Computed values

Crystal & Symmetry & System & Functional & Remark & Result & measured \\
\hline
PtNiSi2 & Pmc21, #26 & - & PBEsol & - & formation energy -0.7 eV/atom & - \\
CoNiSi4 & P4/mmm, #123 & point defect Au_Ni, 1 of 4 replaced & r²SCAN+rVV10 & doubtful: it includes the strain energy of another functional's geometry & substitutional energy 2.5 eV & - \\
In3GaSe3S & P3m1 & P substituting for Se (site 2 of 3), 1 in 12 & r²SCAN+D3(BJ) & doubtful: the moment doesn't fit the electron count, so bands are partly filled on this k-mesh & total magnetic moment per cell 0.547 μ_B; largest single-site spin moment (m_max) 0.083 μ_B & - \\
GaAlNAs & R3m & Sn substituting for Al, 1 in 7 & PET-MAD-S 1.6 (machine-learned potential) & - & substitutional energy 1.5 eV & - \\
bismuth oxyselenide (Bi2O2Se) & I4/mmm, #139 & neutral point defect V_Se, 25-atom supercell, referenced to the pure elements & PW91 & doubtful: it includes the strain energy of another functional's geometry & formation enthalpy 2.5 eV & - \\
(110) zinc-blende SnGe surface & - & 8.8 Å film with H-terminated surfaces & MACE-MPA-0 (machine-learned potential) & - & surface formation energy with respect to the bulk and H2 molecules 0.374 J m⁻² & - \\
rubidium hexafluoroarsenate (RbAsF6) & R-3, #148 & (11-20) surface plane, t_film = 3.8 Å & HSE06@PBE & - & conduction band minimum below the vacuum level 2.7 eV & - \\
HgCdS2 & P63mc, #186 & point defect Te_S (next to 3 Cd and 1 Hg), 1 of 16 replaced & SevenNet-0 (machine-learned potential) & - & substitutional energy 0.4 eV & - \\
Li2SrGeS4 & I-42m, #121 & - & r²SCAN0 & - & theoretical band-gap energy 4.2 eV & band gap = 3.75 eV (tetragonal) \\
PtAu & P4/mmm & (110) surface, 12.1 Å film & optB88-vdW & - & work function Φ 5.8 eV & - \\
magnesium silicon nitride (MgSiN2) & P3m1, #156 & (11-20) surface plane, t_film = 4.7 Å & SevenNet-0 (machine-learned potential) & - & surface energy σ 1.2 J m⁻² & - \\
magnesium oxide (MgO) & - & film with its surfaces parallel to the (10-10) planes, around 14 angstroms thick, outermost magnesium swapped out for cadmium & PBE+D3(BJ) & - & conduction band minimum below the vacuum level 3.9 eV & - \\
Pb2AlTaO6 & P4/mmm, #123 & point defect N_O (next to 1 Al and 1 Ta), 1 of 18 replaced & PBEsol & doubtful: it includes the strain energy of another functional's geometry & substitutional energy 4.7 eV & - \\
15R-silicon carbide & R3m, #160 & point defect Sb_Si (site 1 of 5), 1 of 20 replaced & PBEsol & - & theoretical max. energy gap near EF 1.787 eV; theoretical gap between the highest occupied and lowest unoccupied levels 0.000 eV & undoped SiC (15R, R3m): band gap = 2.9 eV (300 K) \\
vanadium dioxide(R) & - & (100) surface plane, t_film = 13.6 Å & PET-OMat-S (machine-learned potential) & - & surface energy σ 1.0 J m⁻² & - \\
Hf2TaNbWC5 & Cm, #8 & - & r²SCAN & - & mean separation ⟨d⟩ between niobium and its 6 closest neighbors 2.258 angstrom; mean separation ⟨d⟩ between tungsten and its 6 closest neighbors 2.226 angstrom & - \\
MoSeTe & P63mc, #186 & nanosheet, 2 layers thick & LDA & doubtful & conduction band minimum below the vacuum level 5.0 eV & - \\
SnGeO4 & Cmmm, #65 & point defect N_O (next to 1 Ge and 2 Sn), 1 of 16 replaced & HSE06@PBE & - & theoretical max. energy gap near EF 2.574 eV; theoretical gap between the highest occupied and lowest unoccupied levels 2.574 eV; total magnetic moment per cell 1 μ_B; largest single-site spin moment (m_max) 0.289 μ_B & - \\
(0001) Li3Ag surface & P63/mmc, #194 & t_film = 9.3 Å & RPBE & - & work function Φ 3.3 eV & - \\
GeSiO4 & Cmmm, #65 & - & PBEsol & - & theoretical max. energy gap near EF 2.889 eV; theoretical gap between the highest occupied and lowest unoccupied levels 2.889 eV & - \\
RuCoAl2 & P21, #4 & - & LDA & - & lattice parameter a 4.645 angstrom; lattice constant b 4.618 angstrom; lattice parameter c 4.657 angstrom; mass per unit volume 7.113 g/cm3; ⟨dNN⟩ 2.382 angstrom; angle β between the conventional lattice vectors a and c 90.45 ° & - \\
IrPd2NiGe2 & P-4m2 & (001) surface, 6.4 Å film & PBE & doubtful: it includes the strain energy of another functional's geometry & surface energy σ 1.2 J m⁻² & - \\
(010) Cs2AuCuO2 surface & C2/m, #12 & t_film = 11.6 Å & PBEsol+U & doubtful: it includes the strain energy of another functional's geometry & surface energy σ 0.3 J m⁻² & - \\
lead selenide (PbSe) & Cmcm, #63 & nanosheet, 3 layers thick & WC & - & theoretical band-gap energy 0.9 eV & bulk PbSe (phase not stated): band gap = 0.26 eV (300 K, thermal band gap) \\